AuIn2 in Fm-3m, +2% biaxial strain in the (111) plane
functional: DFT-r2SCAN
lowest zone-center optical phonon frequency (negative if imaginary): 107.5 cm-1
phonon-limited basal-plane resistivity at room temperature: 8.870 uOhm cm
ρc (phonon-limited, 300 K): 9.040 uOhm cm
electron-phonon mass enhancement parameter λ: 0.457
mean free path of electrons at room temperature: 13.55 nm
lab value: unstrained AuIn2 (Fm-3m): resistivity = 6.3 μΩ cm (273 K)